First-principles data

| compound | case | functional | remark | infrared intensity (per cell, summed over both in-plane directions) [km/mol] |
|---|---|---|---|---|
| β-Si3N4(0001) with 6.0 NH2/nm² and 6.0 NH/nm² | band of the scissor of NH2 bonded to Si (one mode per cell) at the reacting site before the step N-H* + N-HfCl3* → (N)2HfCl2* + HCl (earlier: HfCl4 binds at N-H and loses Cl as HCl), A_cell = 1.5 nm² | GGA-PBEsol | not checked against measurements; rough, from few k-points | 17 |
| OH-terminated amorphous InGaZnO4 (6.9 OH nm⁻²) | band of the antisymmetric deformation of CH3 bonded to C (6 modes per cell) at the reacting site before the step O-SiH2(NHtBu)* + H2O → O-SiH2(OH)* + tBuNH2 (earlier: SiH2(NHtBu)2 binds at O-H and loses NHtBu as tBuNH2), A_cell = 1.2 nm² | GGA-PBEsol | not checked against measurements; one small patch, and a learned potential made the glass; rough, from few k-points | 14 |